DFT results

Formula; Space group; Case; Functional; Remark; Electron effective mass [mₑ]; measured
zinc-blende cadmium(II) telluride; F-43m; at 3 GPa; DFT-PBEsol; -; 0.07; CdTe (F-43m) at ambient pressure: electron mass = 0.1 m_e (298 K)
AlScAs2; P-4m2; -; DFT-PBE; -; 0.47; -
Cu2BaSe2; I4/mmm; biaxially strained by -1% in the (001) plane; r2SCAN+SOC; -; 0.25; -
ZnBeS2; P3m1; ε_[0001] = +2%, uniaxial; DFT (r2SCAN); -; 0.49; -
AgScSe2; P-3m1; biaxially strained by +0.75% in the (0001) plane; GLLB-SC; -; 0.72; -
YLiTe2; R-3m; -; WC; -; 0.36; -
GeSi3; P3m1; -; GFN1-xTB (tight binding); -; 0.30; -
InI (indium monoiodide); Cmcm; at 2 GPa; DFT-PBEsol; -; 0.15; -
SnSiO4; I-4; using the GeSiO4 cell parameters; mBJ; -; 0.75; -
Ba4SeO3; Pm-3m; -; SCAN; -; 0.44; -
B1 strontium sulphide; -; +2.4% strain along [111], no Poisson relaxation; DFT-PBEsol; -; 0.40; -
hexagonal lanthanum oxysulphide; -; at 16 GPa; PBEsol+D3; doubtful; 0.88; -
Al2GaBN4; I-42m; biaxially strained by +1.6% in the (100) plane; DFT (LDA); -; 0.38; -
PbCd2S3; I-4m2; -; DFT-PBEsol; -; 0.29; -
AlBN2; P-4m2; biaxially strained by +2% in the (110) plane; DFT-PBE; doubtful; 0.42; -
rock-salt CaS; Fm-3m; -; revPBE; -; 0.45; -
cubic cesium strontium chloride; Pm-3m; -; PBEsol+D3; -; 0.40; -
NaI; Fm-3m; at 0.5 GPa; DFT (r2SCAN); -; 0.28; -
LiPN2; I-42d; at 20 GPa; PBEsol+D3; -; 0.41; -
wurtzite zinc(II) oxide; -; -; DFT (LDA); -; 0.15; electron mass = 0.28 m_e (density-of-states)
calcite-type zinc(II) carbonate; -; -; DFT (r2SCAN); -; 0.69; -
zinc-blende gallium(III) arsenide; -; biaxially strained by -4.5% in the (111) plane; r2SCAN+rVV10; doubtful; 0.32; unstrained GaAs (zincblende, F-43m): electron mass = 0.068 m_e
zinc-blende boron antimonide; -; -; PBEsol+D3(BJ); -; 0.34; -
cubic antiperovskite K3BrO; -; using the K3AuO cell parameters; DFT-PBE; -; 0.36; -